First-principles data

DFT-LDA run on Sc₂GaAl₂N₅ (space group No. 166), substitutional In on the Ga site (InGa), 1 out of 4 (remark: doubtful: it includes the strain energy of another functional's geometry) finished: substitution energy = 1.51 eV